DFT results

With ωB97X-D3(BJ), we obtain for the gas-phase abstraction Rh(EtCp)(chd) + CH3 → Rh(cyclo[C(CHCH3)CHCHCHCH])(chd) + CH4 (chd: 1,3-cyclohexadiene) a net atomic charge of Rh in the first product by Hirshfeld partitioning of 0.33 e, a r_C–H (new bond in product 2) of 1.10 angstrom, a MBO of the newly formed C–H bond in product 2 of 1.00 and a Hirshfeld (stockholder) charge on the second product's C atom of -0.17 e.